Simulation summary

formula; theory; result
L1_2 phase of Co3Ta with Ta richness equal to 0; VASP (PBEsol); "mean surface energy 3.08 J/m²; spread of the work function 481 meV; mean surface stress 2.17 N/m"
TaMo (B2) at molybdenum richness 0.5; our DFT code (PBE, five facets); "mean surface energy 2.79 J/m²; spread of the work function 344 meV; mean surface stress 2.47 N/m"
HfOs (B2) at osmium richness 1; VASP (PBEsol); "mean surface energy 2.80 J/m²; spread of the work function 618 meV; mean surface stress 3.08 N/m"
IrSn2 (C1) at Sn richness 0.2; Quantum ESPRESSO (PBE, unrelaxed); "mean surface energy 0.726 J/m²; share of the leading facets 70.4 %; mean work function 4.39 eV"
OsAl (B2) at aluminum richness 0.8; VASP (PBEsol); "mean surface energy 1.91 J/m²; share of {100} facets 75.8 %; spread of the work function 22 meV; mean surface stress -1.53 N/m"
RuAl (B2) at aluminum richness 0.8; PBE; "mean surface energy 1.44 J/m²; spread of the work function 96 meV; mean surface stress -1.87 N/m"
TaW (B2) at tungsten richness 0; VASP (PBEsol); "mean surface energy 2.70 J/m²; spread of the work function 297 meV; mean surface stress 1.74 N/m"
TiRe (B2) at rhenium richness 0.2; our DFT code (PBE, five facets); "mean surface energy 1.64 J/m²; share of the leading facets 91.8 %; mean surface stress 0.477 N/m"
TiN (B1) at nitrogen richness 0.8; VASP (PBEsol); "mean surface energy 1.51 J/m²; share of {100} facets 100 %; spread of the work function 0 meV; mean surface stress 4.50 N/m"
L1_2 phase of Ir3Nb with Nb richness equal to 0.15; our DFT code (PBE, five facets); "mean surface energy 2.74 J/m²; spread of the work function 183 meV; mean surface stress 2.59 N/m"